DFT results

Calculations on oxygen vacancy in amorphous indium–gallium oxide (In:Ga atomic ratio 1:1) (simulation cell of 180 atoms, sample ID 7) with DD-PBE0 (remark: a learned potential made the glass; not checked against measurements; corrected for the glass's own relaxation) yield a minimax barrier for long-range diffusion starting at the lowest-energy site, charge state +2 of 1.37 eV.
Calculations on V_O in a-In-Ga-Zn-O (In:Ga:Zn = 5:1:6) (simulation cell of 162 atoms, sample ID 3) with HISS (remark: a learned potential made the glass; not checked against measurements; the highest saddle's energy is only estimated; corrected for the glass's own relaxation) yield a minimax barrier for long-range diffusion starting at the lowest-energy site, charge state +2 of 1.49 eV.
With HISS, we obtain for H interstitial in amorphous In-Ga-Zn-O (In:Ga:Zn = 1:1:2) (averaged across samples) (remark: a learned potential made the glass; the activation energy is too high, to judge by measurements) a minimax barrier for long-range diffusion starting at the lowest-energy site, charge state +1 of 1.34 eV.
Calculations on V_O in a-In-Ga-Zn-O (In:Ga:Zn = 4:1:1) (simulation cell of 174 atoms, sample ID 2) with HSE06 (relaxed in HSE06) (remark: a learned potential made the glass; not checked against measurements; the highest saddle's energy is only estimated; corrected for the glass's own relaxation) yield a minimax barrier for long-range diffusion starting at the lowest-energy site, charge state +2 of 1.54 eV.
Calculations on H interstitial in amorphous In-Ga-Zn-O (In:Ga:Zn = 1:3:2) (simulation cell of 168 atoms, sample ID 6) with HISS (remark: a learned potential made the glass; the activation energy is too high, to judge by measurements) yield a minimax barrier for long-range diffusion starting at the lowest-energy site, charge state +1 of 1.22 eV.
Calculations on oxygen vacancy in amorphous gallium–zinc oxide (Ga:Zn atomic ratio 1:5) (simulation cell of 150 atoms, sample ID 4) with hybrid DFT (HSE06) (remark: a learned potential made the glass; not checked against measurements) yield a minimax barrier for long-range diffusion starting at the lowest-energy site, charge state +2 of 1.49 eV.
Calculations on H_i in a-InGaZnO₄ (averaged across samples) with HISS (remark: a learned potential made the glass; the activation energy is too high, to judge by measurements) yield a minimax barrier for long-range diffusion starting at the lowest-energy site, charge state +1 of 1.49 eV.
Calculations on interstitial H in non-crystalline Ga-Zn oxide of metal ratio Ga:Zn = 5:1 (averaged across samples) with HSE06 (relaxed in HSE06) (remark: a learned potential made the glass; the activation energy is too high, to judge by measurements) yield a minimax barrier for long-range diffusion starting at the lowest-energy site, charge state +1 of 1.40 eV.
With hybrid DFT (HSE06), we obtain for interstitial H in non-crystalline Ga-Zn oxide of metal ratio Ga:Zn = 1:2 (simulation cell of 156 atoms, sample ID 2) (remark: a learned potential made the glass; the activation energy is too high, to judge by measurements) a minimax barrier for long-range diffusion starting at the lowest-energy site, charge state +1 of 1.60 eV.
Calculations on H interstitial in amorphous In-Ga-Zn-O (In:Ga:Zn = 3:2:1) (simulation cell of 174 atoms, sample ID 6) with DFT (r2SCAN) (remark: a learned potential made the glass; the activation energy is too high, to judge by measurements) yield a minimax barrier for long-range diffusion starting at the lowest-energy site, charge state +1 of 1.20 eV.
With HSE06 (relaxed in HSE06), we obtain for interstitial H in non-crystalline In-Ga oxide of metal ratio In:Ga = 1:5 (simulation cell of 180 atoms, sample ID 4) (remark: a learned potential made the glass; the activation energy is too high, to judge by measurements) a minimax barrier for long-range diffusion starting at the lowest-energy site, charge state +1 of 1.43 eV.
With HSE06 (relaxed in HSE06), we obtain for H interstitial in amorphous In-Ga-Zn-O (In:Ga:Zn = 2:1:1) (simulation cell of 171 atoms, sample ID 1) (remark: a learned potential made the glass; the activation energy is too high, to judge by measurements) a minimax barrier for long-range diffusion starting at the lowest-energy site, charge state +1 of 1.21 eV.
With HSE06 (relaxed in HSE06), we obtain for interstitial H in amorphous Ga-Zn oxide (Ga:Zn = 1:1) (162-atom sample no. 2) (remark: a learned potential made the glass; the activation energy is too high, to judge by measurements) a minimax barrier for long-range diffusion starting at the lowest-energy site, charge state +1 of 1.31 eV.
With hybrid DFT (HSE06), we obtain for an O vacancy in amorphous In2O3 (mean over samples) (remark: a learned potential made the glass; not checked against measurements) a minimax barrier for long-range diffusion starting at the lowest-energy site, charge state +2 of 1.15 eV.
Calculations on V_O in a-In-Ga-Zn-O (In:Ga:Zn = 1:2:1) (simulation cell of 171 atoms, sample ID 8) with DFT (r2SCAN) (remark: a learned potential made the glass; not checked against measurements; corrected for the glass's own relaxation) yield a minimax barrier for long-range diffusion starting at the lowest-energy site, charge state +2 of 1.30 eV.
With HISS, we obtain for H interstitial in amorphous In-Ga-Sn-O (In:Ga:Sn = 4:1:1) (simulation cell of 155 atoms, sample ID 1) (remark: a learned potential made the glass; the activation energy is too high, to judge by measurements) a minimax barrier for long-range diffusion starting at the lowest-energy site, charge state +1 of 1.53 eV.
With DFT (r2SCAN), we obtain for V_O in a-In-Ga-Zn-O (In:Ga:Zn = 4:2:3) (averaged across samples) (remark: a learned potential made the glass; not checked against measurements) a minimax barrier for long-range diffusion starting at the lowest-energy site, charge state +2 of 1.36 eV.
Calculations on interstitial H in non-crystalline In-Zn oxide of metal ratio In:Zn = 1:2 (simulation cell of 156 atoms, sample ID 7) with DFT (r2SCAN) (remark: a learned potential made the glass; the activation energy is too high, to judge by measurements; a lower path may be missing) yield a minimax barrier for long-range diffusion starting at the lowest-energy site, charge state +1 of 1.31 eV.
Calculations on H interstitial in amorphous In-Ga-Zn-O (In:Ga:Zn = 1:4:1) (simulation cell of 174 atoms, sample ID 6) with hybrid DFT (HSE06) (remark: a learned potential made the glass; the activation energy is too high, to judge by measurements) yield a minimax barrier for long-range diffusion starting at the lowest-energy site, charge state +1 of 1.52 eV.
Calculations on oxygen vacancy in amorphous indium–gallium oxide (In:Ga atomic ratio 2:1) (simulation cell of 180 atoms, sample ID 6) with DD-PBE0 (remark: a learned potential made the glass; not checked against measurements; corrected for the glass's own relaxation) yield a minimax barrier for long-range diffusion starting at the lowest-energy site, charge state +2 of 1.67 eV.
With DD-PBE0, we obtain for H interstitial in amorphous In-Ga-Zn-O (In:Ga:Zn = 2:3:1) (averaged across samples) (remark: a learned potential made the glass; the activation energy is too high, to judge by measurements) a minimax barrier for long-range diffusion starting at the lowest-energy site, charge state +1 of 1.44 eV.
Calculations on an O vacancy in amorphous In-Zn oxide (In:Zn = 1:1) (162-atom sample no. 5) with DD-PBE0 (remark: a learned potential made the glass; not checked against measurements; corrected for the glass's own relaxation) yield a minimax barrier for long-range diffusion starting at the lowest-energy site, charge state +2 of 1.18 eV.
With HSE06 (relaxed in HSE06), we obtain for V_O in a-In-Ga-Zn-O (In:Ga:Zn = 1:3:6) (simulation cell of 154 atoms, sample ID 4) (remark: a learned potential made the glass; not checked against measurements; corrected for the glass's own relaxation) a minimax barrier for long-range diffusion starting at the lowest-energy site, charge state +2 of 1.19 eV.
With HISS, we obtain for oxygen vacancy in amorphous indium–zinc oxide (In:Zn atomic ratio 2:1) (simulation cell of 168 atoms, sample ID 5) (remark: a learned potential made the glass; not checked against measurements; corrected for the glass's own relaxation) a minimax barrier for long-range diffusion starting at the lowest-energy site, charge state +2 of 1.19 eV.
With DFT (r2SCAN), we obtain for interstitial H in amorphous In-Ga-Zn oxide (In:Ga:Zn = 1:1:4) (156-atom sample no. 1) (remark: a learned potential made the glass; the activation energy is too high, to judge by measurements) a minimax barrier for long-range diffusion starting at the lowest-energy site, charge state +1 of 1.20 eV.
With HSE06 (relaxed in HSE06), we obtain for interstitial H in non-crystalline In-Zn oxide of metal ratio In:Zn = 5:1 (simulation cell of 174 atoms, sample ID 5) (remark: a learned potential made the glass; the activation energy is too high, to judge by measurements) a minimax barrier for long-range diffusion starting at the lowest-energy site, charge state +1 of 1.38 eV.
Calculations on H interstitial in amorphous In-Ga-Zn-O (In:Ga:Zn = 3:1:2) (simulation cell of 168 atoms, sample ID 4) with hybrid DFT (HSE06) (remark: a learned potential made the glass; the activation energy is too high, to judge by measurements) yield a minimax barrier for long-range diffusion starting at the lowest-energy site, charge state +1 of 1.23 eV.
With DFT (r2SCAN), we obtain for interstitial H in non-crystalline In-Zn oxide of metal ratio In:Zn = 1:5 (simulation cell of 150 atoms, sample ID 3) (remark: a learned potential made the glass; the activation energy is too high, to judge by measurements) a minimax barrier for long-range diffusion starting at the lowest-energy site, charge state +1 of 1.23 eV.
Calculations on V_O in a-In-Ga-Zn-O (In:Ga:Zn = 5:1:3) (simulation cell of 168 atoms, sample ID 5) with DFT (r2SCAN) (remark: a learned potential made the glass; not checked against measurements) yield a minimax barrier for long-range diffusion starting at the lowest-energy site, charge state +2 of 1.43 eV.
With hybrid DFT (HSE06), we obtain for interstitial H in amorphous In-Ga-Zn oxide (In:Ga:Zn = 3:1:1) (mean over samples) (remark: a learned potential made the glass; the activation energy is too high, to judge by measurements) a minimax barrier for long-range diffusion starting at the lowest-energy site, charge state +1 of 1.37 eV.
With HISS, we obtain for V_O in a-In-Ga-Zn-O (In:Ga:Zn = 10:1:1) (simulation cell of 177 atoms, sample ID 5) (remark: a learned potential made the glass; not checked against measurements) a minimax barrier for long-range diffusion starting at the lowest-energy site, charge state +2 of 1.41 eV.
Calculations on V_O in a-In-Ga-Zn-O (In:Ga:Zn = 2:1:3) (averaged across samples) with hybrid DFT (HSE06) (remark: a learned potential made the glass; not checked against measurements) yield a minimax barrier for long-range diffusion starting at the lowest-energy site, charge state +2 of 1.42 eV.